DFT results

compound & symmetry & theory & distance to the convex hull [meV per atom] & cohesive energy (E$_{coh}$) [eV/atom] & density [g/cm3] & formation enthalpy with spin-orbit coupling [eV/atom] \\
\hline
Na3AuO2 & P42/mnm & r2SCAN & 0.0 & 3.26 & 4.65 & -1.201 \\